{"compound": "a-Al2O3 (7.2 OH/nm²)", "system": "reaction [C6H6N]* + MoOF4 → F* + [C6H6N]MoOF3 at a full inhibitor layer of aniline (bound by aniline + OH* → C6H6N* + H2O; 4.5 per nm²), 1.11 nm² cell, gas at 10 Pa", "method": "transition-state theory on r²SCAN+rVV10", "remark": "not checked against measurements; from a constrained structure, not a true saddle; one patch of a glass that a learned potential made; the slab has a lower form; the top may be a constrained point on the way into the layer; with estimated vibrations", "Arrhenius activation energy of the reaction from the adsorbed state (400 °C) [eV]": 0.81, "log10 of the prefactor of the reaction from the adsorbed state in s⁻¹ (400 °C)": 12.2, "log10 of the rate constant of the reaction from the adsorbed state in s⁻¹ (400 °C)": 6.1, "log10 of the reaction probability per collision (400 °C)": -7.4}
{"compound": "a-HfO2 (6.7 OH/nm²)", "system": "reaction O-H* + GeH4 → O-GeH3* + H2, 1.19 nm² cell, gas at 10 Pa", "method": "transition-state theory on rev-vdW-DF2//r²SCAN+rVV10", "remark": "this method missed its lab check on sticking probabilities; one patch of a glass that a learned potential made", "Arrhenius activation energy of the reaction from the adsorbed state (250 °C) [eV]": 1.46, "log10 of the rate constant of the reaction from the adsorbed state in s⁻¹ (250 °C)": -3.8, "log10 of the reverse rate constant in s⁻¹ (250 °C)": -1.8, "log10 of the reaction probability per collision (250 °C)": -15.8}
{"compound": "pristine Ru(0001)", "system": "reaction Ru(tmm)(CO)3 → Ru(tmm)(CO)2* + CO* (Ru(tmm)(CO)3 = tricarbonyl(trimethylenemethane)ruthenium) at a full inhibitor layer of methanethiol (bound by MeSH → CH3S* + ½ H2; 6.3 per nm²), 1.57 nm² cell, gas at 10 Pa", "method": "transition-state theory on r²SCAN+rVV10", "remark": "not checked against measurements; from a constrained structure, not a true saddle; the inhibitors move aside, over an unknown barrier; the top may be a constrained point on the way into the layer; with estimated vibrations", "Arrhenius activation energy of the reaction from the adsorbed state (250 °C) [eV]": 1.73, "log10 of the prefactor of the reaction from the adsorbed state in s⁻¹ (250 °C)": 12.8, "log10 of the rate constant of the reaction from the adsorbed state in s⁻¹ (250 °C)": -3.8, "log10 of the forward rate per site in s⁻¹, ignoring the reverse reaction (250 °C)": -12.9}
{"compound": "amorphous SiO2 with 4.1 OH per nm²", "system": "reaction O-H* + MoF6 → O-MoF5* + HF at a full inhibitor layer of bis(dimethylamino)dimethylsilane (bound by SiMe2(NMe2)2 + H* → SiC4H12N* + C2H7N; 2.1 per nm²), 1.45 nm² cell, gas at 10 Pa", "method": "transition-state theory on rev-vdW-DF2//r²SCAN+rVV10", "remark": "not checked against measurements; one patch of a glass that a learned potential made; the slab has a lower form; with estimated vibrations", "Arrhenius activation energy of the reaction from the adsorbed state (400 °C) [eV]": 1.35, "log10 of the rate constant of the reaction from the adsorbed state in s⁻¹ (400 °C)": 0.8, "log10 of the reverse rate constant in s⁻¹ (400 °C)": 11.9, "log10 of the reaction probability per collision (400 °C)": -11.2}
{"compound": "amorphous Si3N4 with 4.3 NH2 and 4.3 NH per nm²", "system": "reaction [C2H3O2]* + Hf(MeCp)2Me2 → Me* + [C2H3O2]Hf(MeCp)2Me (Hf(MeCp)2Me2 = dimethylbis(methylcyclopentadienyl)hafnium) at a full inhibitor layer of acetic acid (bound by AcOH + NH2* → C2H3O2* + NH3; 4.3 per nm²), 1.16 nm² cell, gas at 10 Pa", "method": "transition-state theory on ωB97M-V//r²SCAN+rVV10", "remark": "not checked against measurements; an unconfirmed saddle; its edge-sharing tetrahedra may be unusually reactive; one patch of a glass that a learned potential made; the slab has a lower form; with estimated vibrations", "Arrhenius activation energy of the reaction from the adsorbed state (250 °C) [eV]": 2.41, "log10 of the rate constant of the reaction from the adsorbed state in s⁻¹ (250 °C)": -12.0, "log10 of the reverse rate constant in s⁻¹ (250 °C)": -16.4, "log10 of the reaction probability per collision (250 °C)": -21.1}
{"compound": "pristine Mo(110)", "system": "reaction Mo(PhEt)2 → C16H19Mo* + H* (by C-H scission; Mo(PhEt)2 = bis(ethylbenzene)molybdenum) at a full inhibitor layer of butanethiol (bound by BuSH → C4H9S* + ½ H2; 5.9 per nm²), less one molecule per cell,, 1.54 nm² cell, gas at 10 Pa", "method": "transition-state theory on optB88-vdW//r²SCAN+rVV10", "remark": "not checked against measurements; an unconfirmed saddle; with estimated vibrations", "Arrhenius activation energy of the reaction from the adsorbed state (250 °C) [eV]": 1.60, "log10 of the rate constant of the reaction from the adsorbed state in s⁻¹ (250 °C)": -2.9, "log10 of the reverse rate constant in s⁻¹ (250 °C)": 6.5}
{"compound": "pristine W(110)", "system": "reaction [C7H7N]H* + Hf(NMe2)4 → [C7H7N]Hf(NMe2)3* + HNMe2 (Hf(NMe2)4 = tetrakis(dimethylamido)hafnium) at a full inhibitor layer of p-toluidine (bound by toluidine → C7H8N* + ½ H2; 2.0 per nm²), 1.48 nm² cell, gas at 10 Pa", "method": "transition-state theory on optB88-vdW//r²SCAN+rVV10", "remark": "not checked against measurements; with estimated vibrations", "Arrhenius activation energy of the reaction from the adsorbed state (250 °C) [eV]": 0.53, "log10 of the rate constant of the reaction from the adsorbed state in s⁻¹ (250 °C)": 3.4, "log10 of the reverse rate constant in s⁻¹ (250 °C)": 7.9, "log10 of the reaction probability per collision (250 °C)": -6.0}
{"compound": "bare TiN(100)", "system": "reaction MoO2Cl2 → MoO2Cl2* (between the inhibitors) at a full inhibitor layer of benzotriazole (bound by benzotriazole → C6H4N3* + ½ H2; 5.0 per nm²), less one molecule per cell,, 1.78 nm² cell, gas at 10 Pa", "method": "transition-state theory on r²SCAN+rVV10", "remark": "not checked against measurements; from a constrained structure, not a true saddle; its electronic state is in doubt; the top may be a constrained point on the way into the layer; with estimated vibrations", "Arrhenius activation energy of the reaction from the adsorbed state (400 °C) [eV]": 0.99, "log10 of the prefactor of the reaction from the adsorbed state in s⁻¹ (400 °C)": 10.9, "log10 of the rate constant of the reaction from the adsorbed state in s⁻¹ (400 °C)": 3.5}